crystal & symmetry & theory & result \\
\hline
orthorhombic Mg2ZnO3 & Immm & hybrid DFT (HSE06) & D_calc 4.247 g/cc; avg. NN distance r_NN 1.922 Å; cell parameter a 2.922 Å; unit-cell parameter b 3.548 Å; length of lattice vector c 12.22 Å; average nearest-neighbor distance at the 7-coordinate Mg site 2.311 Å \\
triclinic AgPbF6 & P-1 & DFT (PBEsol) & D_calc 5.207 g/cc; avg. NN distance r_NN 2.066 Å; length of lattice vector c 5.830 Å; average nearest-neighbor distance at the 6-coordinate Pb site 2.103 Å \\